DFT results

Compound, Functional, Activation entropy at 298 K and 1 bar relative to the separated reactants on the singlet surface [J/(mol K)], ZPVE term in the enthalpy barrier for the singlet channel with respect to infinitely separated reactants [kJ mol⁻¹]
reaction SiH(CH₃)₂(N(CH₃)₂)(g) + H₂(g) → SiH₂(CH₃)(N(CH₃)₂)(g) + CH₄(g), ωB97X-D3(BJ), -127.1, 14.3